Compound  System  Method  Remark  Reactive adsorption energy from the gas (negative if exothermic) [eV]
SiH2I2 adsorbed on the clean Ta(110) surface  coverage 0.81 per nm², reacted: split into SiH (on Ta), H (on Ta) and 2 × I (on Ta), 1 Si-H and 2 I-Si bonds opened  r2SCAN+rVV10 in VASP  this method missed its lab check  -7.58